DFT results

At the r²SCAN, for the best-conducting or the mean polarisation level, RhIrO$_4$ [P2/c, no. 13] (remark: above a zero of ε1 at 1.01 eV that is too damped to count) shows an energy of the lowest plasmon for the best-conducting or the mean polarisation of 7.53 eV.

According to r²SCAN, AcPt2 [Fd-3m] has a share of sunlight that a flat surface absorbs of 43 %, a plasmonic quality −ε1/ε2 at 633 nm of 0.30, a reflectance at 633 nm of 64 % and a transmittance of daylight through a film 10 nm thick of 30 %.